With HSE06, we obtain for the Te 3d5/2 core level of Hg4TeSeS2 in I-42m a binding energy from the Fermi level of 568.85 eV.